Ga2PSb (space group P3m1), Te substituting for Sb, 1 in 9 by LDA (remark: doubtful) => D(E) averaged from about 0.4 eV below to about 0.4 eV above E$_{F}$ 0.132 states/eV per atom
calcium carbide-I, (110) slab, 13.5-Å-thick slab by r2SCAN => EA 3.38 eV